We ran a collision-limit estimate on ωB97M-V//PBE0-D3(BJ) on the gas-phase reaction Ca(NEt2)2 → Ca(NEt2) + NEt2 (remark: not checked against measurements) and found that its log10 k∞ (s⁻¹), upper bound, 200 °C is -12.6, its log10 k∞ (s⁻¹), upper bound, 300 °C is -7.0 and its log10 k∞ (s⁻¹), upper bound, 400 °C is -3.1.

When the reaction [C5H7O2]* + Ru(chd)(CO)3 → [C5H7O2]Ru(chd)(CO)2* + CO (Ru(chd)(CO)3 = tricarbonyl(1,3-cyclohexadiene)ruthenium) at a full inhibitor layer of acetylacetone (enol) (bound by Hacac → C5H7O2* + ½ H2; 2.5 per nm²) on Ru (0001), bare (simulation cell cross-section 1.57 nm²) is calculated with rev-vdW-DF2//r²SCAN+rVV10 (remark: not checked against measurements), the ΔE, separated reactants → adsorbed products is 0.75 eV and the energy of the separated products relative to the separated reactants is 0.94 eV.

We ran r²SCAN-D4//ωB97X-D3(BJ) on e + CClBrI2 → I + CClBrI+ + 2e (dissociative ionization, gas phase) and found that its 0 K thermochemical limit for the reaction is 9.12 eV.

When wurtzite AlN with Mg on 25% of the cation sites and Hf on 25% of the cation sites, with the dopants confined to every second basal plane (stress-free, Al24Mg12Hf12N48 cell) is calculated with GGA-PBEsol (remark: the same calculation in HSE06 missed its lab check), the calculated band-gap energy (counting any defect levels) is 1.3 eV.